Computed values

Task: estimate the PBE0-D3(BJ) result for the gas-phase reaction Ba(dmap)2 → Ba(dmap) + dmap (dmap: 1-dimethylamino-2-propoxo).
Answer: interatomic distance from barium to the oxygen atom of the leaving ligand in the reactant 2.340 Å, interatomic distance from barium to the nitrogen atom of the leaving ligand in the reactant 2.874 Å, total Wiberg-Mayer bond order to the leaving ligand 0.37, net Bader charge on the leaving group in the reactant -0.78 e and unrelaxed electronic dissociation energy 452 kJ/mol